Simulation summary

formula; symmetry; method; remark; total magnetic moment per atom [μB per atom]
NiMnO2; R-3m; DFT-PBE; -; 0.00
orthorhombic ordered ZrTa0.5Nb0.5; Cmmm; DFT (r2SCAN); -; 0.00
monoclinic FeRe2O8; C2/m; r2SCAN+U+rVV10; the magnetic order is undecided; 0.36
orthorhombic LuPdGe; Pnma; DFT (r2SCAN); -; 0.00
rhombohedral CsKCd2F6; R32; r2SCAN+rVV10; -; 0.00
orthorhombic Cs2PdI2Br4; Imm2; HSEsol; -; 0.00
tetragonal Na4AsI; I41/amd; r2SCAN+rVV10; -; 0.00
orthorhombic GaSeI; Pca21; r2SCAN+D4; -; 0.00
rhombohedral AlS; R3m; r2SCAN+rVV10; -; 0.00
rhombohedral La2Ni17; R-3m; DFT (r2SCAN); -; 0.46
monoclinic ordered Sn0.1Ge0.8Si0.1; Cm; DFT (r2SCAN); -; 0.00
tetragonal Cr2MoO6; P42/mnm; r2SCAN+U+rVV10; -; 0.00
orthorhombic Zr2WB3; Cmcm; DFT-PBE; -; 0.00
tetragonal LiWF5; P4/n; DFT (r2SCAN); -; 0.00
orthorhombic K2Mn3O4; Ibam; r2SCAN+rVV10; -; 0.00
tetragonal Sb2Te3; I4/m; r2SCAN+D4; -; 0.00
cubic Na4Pd7As6; Im-3m; DFT (r2SCAN); -; 0.00
tetragonal CsRb2PdF5; P4/mbm; r2SCAN+rVV10; -; 0.00
ilmenite-type KSbO3; -; optB86b-vdW; -; 0.00
monoclinic Li3TaO4; C2/m; DFT (r2SCAN); -; 0.00
rhombohedral PbPdF6; R-3m; DFT (r2SCAN); -; 0.00
orthorhombic W2HBr5; Amm2; r2SCAN+U+rVV10; -; 0.00
tetragonal scheelite BiVO4; -; DFT-PBE; -; 0.00
monoclinic TiOF; P21/c; r2SCAN+U; -; 0.00